mBEEF gives Ag1 N1 O3 [R-3c, rhombohedral] ([0001]–[11-20] shear strain: +1.5%) a calculated band gap of 2.1 eV.

DFT-PBEsol gives Al2 C1 In1 N1 O1 [R-3m, rhombohedral] a lowest optical phonon at the zone centre (negative if imaginary) of 67.43 cm⁻¹.